{"compound": "zinc metasilicate ilmenite", "method": "optPBE-vdW", "theoretical widest gap in the density of states around EF [eV]": 3.656, "theoretical E_LUMO − E_HOMO [eV]": 3.656}